Simulation summary

formula & functional & remark & result \\
\hline
Sb-doped Cu (dilute limit, −1.5 GPa, 370 °C) & DFT-PBEsol & positive pressure is hydrostatic tension & solute-vacancy binding energy E$_{b}$ 0.483 eV; frequency prefactor 3.22 THz \\
Sb-doped Ag (dilute limit, −0.5 GPa, 405 °C) & our DFT code (LDA) & positive pressure is hydrostatic tension & solute-vacancy binding energy E$_{b}$ 0.399 eV; solute–vacancy exchange migration energy E$_{m}$ 0.546 eV; frequency prefactor 2.33 THz; log10 of the impurity diffusion coefficient in cm² s⁻¹ -14.11 \\
Nb-doped Cu (dilute limit, −0.8 GPa, 560 °C) & DFT-PBEsol & positive pressure is hydrostatic tension & solute-vacancy binding energy E$_{b}$ 0.0912 eV; impurity relaxation volume 7.94 Å³; frequency prefactor 4.64 THz \\
Bi-doped Ag (dilute limit, −0.8 GPa, 800 °C) & VASP (PBE) & positive pressure is hydrostatic tension & solute-vacancy binding energy E$_{b}$ 0.305 eV; solute–vacancy exchange migration energy E$_{m}$ 0.360 eV; impurity relaxation volume 13.3 Å³; log10 of the impurity diffusion coefficient in cm² s⁻¹ -7.909 \\
Au-doped Cu (dilute limit, +0.4 GPa, 430 °C) & our DFT code (LDA) & positive pressure is hydrostatic tension & solute-vacancy binding energy E$_{b}$ 0.166 eV; solute–vacancy exchange migration energy E$_{m}$ 0.877 eV; impurity relaxation volume 6.80 Å³; log10 of the impurity diffusion coefficient in cm² s⁻¹ -17.25 \\